With DFT-r2SCAN, we obtain for rhombohedral Ba3B2Te6 (#167) a B0 of 23 GPa.

Calculations on MnScN2 (I41/amd) with DFT-r2SCAN yield a formation energy per atom of -1.34 eV atom⁻¹.

Calculations on CsMn2SbBr2 (P222) with DFT-r2SCAN yield a calculated band gap of 0.15 eV.

With DFT-r2SCAN, we obtain for tetragonal CaMg3Nb5 (#107) a volumetric mass density of 4.98 g cm⁻³, a formation energy with respect to competing phases of 130 meV per atom, an E_coh per atom of 4.29 eV atom⁻¹ and a density of states at the Fermi energy of 0.73 per eV per atom.

Calculations on orthorhombic Lu2MnO4 (#61) with r²SCAN+U yield a volume per atom of 12.3 Å³ per atom.

Calculations on the (10-10) hexagonal La2PdAs2 surface (#194) with DFT-r2SCAN yield a γ_surf of 1.10 J/m^2.

With DFT-r2SCAN, we obtain for monoclinic LiCo2Rh (#6) a volumetric mass density of 7.94 g cm⁻³, a formation energy with respect to competing phases of 32 meV per atom, an E_coh per atom of 4.17 eV atom⁻¹ and a density of states at the Fermi energy of 0.66 per eV per atom.

Calculations on tetragonal Th3OsH4O4 (#123) with r²SCAN+rVV10 yield a G of 60 GPa and an E-modulus of 162 GPa.

With DFT-r2SCAN, we obtain for Cu2PdGeO5 (P-1) a volumetric mass density of 6.73 g cm⁻³, a formation energy with respect to competing phases of 28 meV per atom and an E_coh per atom of 4.40 eV atom⁻¹.

With GW (G₀W₀@HSE06), we obtain for rhombohedral KGa3Te8Cl12 (#155) (start: HSE06) a calculated band gap of 2.98 eV.

Calculations on monoclinic Hf2NbO6 (#14) with DFT-r2SCAN yield a volume per atom of 11.4 Å³ per atom.

Calculations on the (013) surface of Li7SbS2 (Imm2) with r²SCAN+rVV10 yield a γ_surf of 0.40 J/m^2.

Calculations on rhombohedral HgBF4 (#166) with DFT-HSE06 yield a calculated band gap of 3.94 eV.

Calculations on orthorhombic RuB2 (ruthenium diboride) (#59) with DFT-r2SCAN yield an α²F-weighted log-average phonon energy from r2SCAN of 30.4 meV, a λL (clean limit, r2SCAN) of 64 nm, an intrinsic coherence length ξ0 from r²SCAN of 1028 nm, a relative spread of the superconducting gap Δk across the Fermi surface in r2SCAN of 149 % and a λ⟨ω²⟩ (r2SCAN) of 765 meV².

Calculations on rhombohedral Li4Ti5Sb2Te5 (#166) with DFT-r2SCAN yield a calculated band gap of 0.00 eV.

With r²SCAN+rVV10, we obtain for orthorhombic TaFe2As3 (#31) a formation energy per atom of -0.29 eV atom⁻¹.